* rhombohedral Pd3Se8 [R-3, no. 148]: r²SCAN E_form -0.23 eV atom⁻¹
* LiCr2(PO4)3 [Cc]: HSE net magnetization 0.22 μ_B/atom
* tetragonal CoPPd [P4/nmm, no. 129]: r²SCAN relative total energy ΔE of the half-Heusler structure 189 meV/atom
* (212) γ-BH4Na surface: r²SCAN surface energy per unit area 0.22 J m-2
* monoclinic C6H6O8N4 [P2_1/c, no. 14]: r2SCAN+rVV10 modulus of rigidity 6 GPa, elastic modulus (E) 17 GPa
* rutile F2Mn: r2SCAN+U E_form -2.95 eV atom⁻¹; vs experiment: formation enthalpy = -189 kcal/mol (single crystal, 298 K)
* orthorhombic MgMo2O5 [Cmcm, no. 63]: r²SCAN crystal density 4.96 g/cm3, energy above the convex hull of competing phases 225 meV/atom, atomization energy per atom 5.54 eV atom⁻¹
* monoclinic Co2In5Sc2Zr2 [P2/m, no. 10]: r²SCAN V/N 20.3 Å^3/atom
* ScGaO3 [P63/mmc]: derived from DFT (r2SCAN) starting DFT (r2SCAN) gap for G0W0 3.55 eV
* wurtzite GaN: AFQMC on cohesion (with the RPA's size correction) auxiliary-field QMC cohesive energy E_coh 4.606 eV atom⁻¹, relative correlation contribution to the cohesive energy 46 %; vs experiment: cohesive energy = 4.48 eV per atom (wurtzite)
* cubic Cu3Ti [Fm-3m, no. 225], spin polarisation off: r²SCAN V/N 12.6 Å^3/atom
* SrCaMgAs2 [Cmc21]: r2SCAN+rVV10 net magnetization 0.00 μ_B/atom
* orthorhombic IO2RaSb [Cmcm, no. 63]: r2SCAN+rVV10 theoretical VBM–CBM gap 2.78 eV
* tetragonal AsIn4P3 [I-42m, no. 121]: AFQMC on cohesion (against r2SCAN) auxiliary-field quantum Monte Carlo correction to the cohesive energy 0.12 eV atom⁻¹
* C17H17O2N [P-1]: r2SCAN+D4 V/N 9.4 Å^3/atom
* hexagonal B2Fe3Hf [P6/mmm, no. 191]: r²SCAN crystal density 9.66 g/cm3, energy above the convex hull of competing phases 218 meV/atom, atomization energy per atom 5.77 eV atom⁻¹, total density of states (TDOS) at EF 0.46 per eV per atom